First-principles data

Within hybrid DFT (HSE06), GaVTa (#74) (ε_biax = +1% in the (100) plane, all other strains zero) (remark: without LO-TO splitting) is found to have a highest-frequency Γ mode without LO–TO splitting of 389 cm-1.
Within HISS, Pt3Si (#221) is found to have an average DOS within approximately ±0.2 eV of the Fermi level of 0.260 states/eV per atom and an average band velocity magnitude at E_F of 4.392 10⁵ m/s.
Within DFT-PBEsol, GaHfCo2 (#123) (biaxially strained by +3% in the (001) plane) is found to have an average DOS within approximately ±0.2 eV of the Fermi level of 0.568 states/eV per atom, an average band velocity magnitude at E_F of 3.246 10⁵ m/s, a DOS spin polarization near E_F of 30.32 %, a maximum local spin moment of 0.394 μB, an energy relative to the unstrained structure of 6.266 meV atom⁻¹ and a mean biaxial stress (tension positive) of 2.710 GPa.
Within DFT-PBEsol, Cd3MgO4 (#215) ([110] axis strained uniaxially by +1.5%) is found to have a lowest zone-centre optic mode frequency (negative when imaginary) of 74.85 cm-1.